First-principles data

compound  space group  functional  strongest infrared line [cm-1]  strongest infrared line's intensity [km/mol]  total infrared intensity [km/mol]  highest polar longitudinal frequency [cm-1]
hexagonal CuS7SnY3  P63  DFT (r2SCAN)  231  1207  5238  397
tetragonal BaClH  P4/nmm  DFT (r2SCAN)  723  2163  3294  996
triclinic CoO6Sr2Te  P-1  r2SCAN+U and HSE06  638  907  6573  747
triclinic AgCu5F12  P-1  r2SCAN and HSE06  488  1323  3948  613